DFT results

We ran r2SCAN on Sr2AmOsO6 in P21/c and found that its site moments (Am) is 5.11 μB and its site moments (Os) is -1.29 μB. We ran r2SCAN+U on Cr3Am(BO3)4 in C2 and found that its site moments (Am) is 5.49 μB. When Sc7CCl12 in R3 is calculated with r2SCAN, the site moments (C) is -0.07 μB. When KFeInF6 in C2/c is calculated with r2SCAN+U, the site moments (Fe) is 3.50 μB.